Computed values

Formula  Symmetry  Method  Result
MoOsBe  Ima2  r²SCAN  elongation of the equilibrium shape 1; flatness of the equilibrium shape 1.01; mean surface energy of the equilibrium shape 3.31 J/m²; formation energy of a 5 nm particle 0.073 eV per atom; sphericity of the equilibrium shape 0.97
Ag2CdIn2Sn  R3m  r2SCAN+rVV10  elongation of the equilibrium shape 1; flatness of the equilibrium shape 1.05; share of the equilibrium shape on its main form of face 22 %; mean surface energy of the equilibrium shape 0.782 J/m²; formation energy of a 5 nm particle 0.142 eV per atom; sphericity of the equilibrium shape 0.98
Ga2GeTe  I-42d  r2SCAN+rVV10  elongation of the equilibrium shape 1.04; flatness of the equilibrium shape 1; share of the equilibrium shape on its main form of face 38 %; mean surface energy of the equilibrium shape 0.761 J/m²; formation energy of a 5 nm particle -0.070 eV per atom; sphericity of the equilibrium shape 0.96
yavapaiite-type BaGe(PO4)2  C2/m  r²SCAN  elongation of the equilibrium shape 1.07; flatness of the equilibrium shape 1.27; share of the equilibrium shape on its main form of face 56 %; mean surface energy of the equilibrium shape 0.77 J/m²; formation energy of a 5 nm particle -2.476 eV per atom; sphericity of the equilibrium shape 0.877
ordered Mg0.75Zn0.25S  P-43m  r2SCAN+rVV10  elongation of the equilibrium shape 1; flatness of the equilibrium shape 1; share of the equilibrium shape on its main form of face 100 %; mean surface energy of the equilibrium shape 0.75 J/m²; formation energy of a 5 nm particle -1.334 eV per atom; sphericity of the equilibrium shape 0.90
Gd2AgO4  Cmce  r²SCAN  elongation of the equilibrium shape 1.02; flatness of the equilibrium shape 1.21; share of the equilibrium shape on its main form of face 70 %; mean surface energy of the equilibrium shape 1.06 J/m²; formation energy of a 5 nm particle -2.595 eV per atom; sphericity of the equilibrium shape 0.911
ZrSiO4  I41/amd  r²SCAN  elongation of the equilibrium shape 1.44; flatness of the equilibrium shape 1; share of the equilibrium shape on its main form of face 54 %; mean surface energy of the equilibrium shape 1.31 J/m²; formation energy of a 5 nm particle -3.301 eV per atom; sphericity of the equilibrium shape 0.893
Ba2PrSbO6  R-3  r²SCAN  elongation of the equilibrium shape 1; flatness of the equilibrium shape 1.005; share of the equilibrium shape on its main form of face 37 %; mean surface energy of the equilibrium shape 1.07 J/m²; formation energy of a 5 nm particle -2.693 eV per atom; sphericity of the equilibrium shape 0.93
Zr3Te2  I4/mmm  rev-vdW-DF2  elongation of the equilibrium shape 1; flatness of the equilibrium shape 4.39; share of the equilibrium shape on its main form of face 67 %; mean surface energy of the equilibrium shape 0.51 J/m²; formation energy of a 5 nm particle -0.591 eV per atom; sphericity of the equilibrium shape 0.66
Fe3Al8  C2/c  r²SCAN  elongation of the equilibrium shape 1.05; flatness of the equilibrium shape 1.04; share of the equilibrium shape on its main form of face 15 %; mean surface energy of the equilibrium shape 1.641 J/m²; formation energy of a 5 nm particle -0.048 eV per atom; sphericity of the equilibrium shape 0.96
ScSnO2  R-3m  r2SCAN+rVV10  elongation of the equilibrium shape 1; flatness of the equilibrium shape 1.24; share of the equilibrium shape on its main form of face 37 %; mean surface energy of the equilibrium shape 0.963 J/m²; formation energy of a 5 nm particle -2.582 eV per atom; sphericity of the equilibrium shape 0.92
V4MoMn  P4/mmm  r²SCAN  elongation of the equilibrium shape 1.02; flatness of the equilibrium shape 1; mean surface energy of the equilibrium shape 2.589 J/m²; formation energy of a 5 nm particle 0.170 eV per atom
CrMnSb2  P-3m1  r²SCAN  elongation of the equilibrium shape 1; flatness of the equilibrium shape 1.06; mean surface energy of the equilibrium shape 0.802 J/m²; formation energy of a 5 nm particle -0.048 eV per atom; sphericity of the equilibrium shape 0.95
Hf2Zr8NiSb5  I422  r²SCAN  elongation of the equilibrium shape 1; flatness of the equilibrium shape 1.03; share of the equilibrium shape on its main form of face 24 %; mean surface energy of the equilibrium shape 1.54 J/m²; formation energy of a 5 nm particle -0.454 eV per atom; sphericity of the equilibrium shape 0.98
MgS2O7  P-1  r²SCAN  elongation of the equilibrium shape 1.37; flatness of the equilibrium shape 1.29; share of the equilibrium shape on its main form of face 36 %; mean surface energy of the equilibrium shape 0.35 J/m²; formation energy of a 5 nm particle -1.750 eV per atom; sphericity of the equilibrium shape 0.838
RbCaAs  P4/nmm  r2SCAN+rVV10  elongation of the equilibrium shape 1; flatness of the equilibrium shape 2.16; share of the equilibrium shape on its main form of face 54 %; mean surface energy of the equilibrium shape 0.42 J/m²; formation energy of a 5 nm particle -0.913 eV per atom; sphericity of the equilibrium shape 0.83